K2HgSiS3Se (#8) / MACE-MPA-0 (machine-learned potential) / lowest optical phonon at the zone centre (negative if imaginary) 38.25 cm⁻¹
NaFeO6Br (#149), on the lattice of NaFeO6I / HSE / lowest optical phonon at the zone centre (negative if imaginary) 118.3 cm⁻¹
LaHg3Al (I4mm) / MACE-MPA-0 (machine-learned potential) / lowest optical phonon at the zone centre (negative if imaginary) 26.64 cm⁻¹
alpha-diantimony tritelluride, +1.6% uniaxial strain along [1-100] / MACE-MPA-0+D3(BJ) (machine-learned potential) / lowest optical phonon at the zone centre (negative if imaginary) 56.06 cm⁻¹